the reaction Ru(tmm)(CO)3* → Ru(CO)3* + tmm* on Ru(0001) precovered with 10.1 O per nm² (1.59 nm² cell, tmm: trimethylenemethane) was studied in optB88-vdW//rev-vdW-DF2 (remark: the same calculation in rev-vdW-DF2 missed its lab check on clean surfaces' barriers; the barrier may be far too high, as the path may not begin at the reactant's lowest pose; DFT didn't follow the whole path; the clean surface's value is doubtful; it binds differently on the clean surface), where its energy of the transition state less that on the clean surface, both relative to the gas equals 2.94 eV.

the reaction MoF* → Mo* + F* on Mo(321) precovered with 5.4 F per nm² (1.11 nm² surface supercell) was studied in r2SCAN+rVV10//rev-vdW-DF2 (remark: the same calculation in rev-vdW-DF2 missed its lab check on clean surfaces' barriers), where its energy of the transition state less that on the clean surface, both relative to the gas equals 1.06 eV.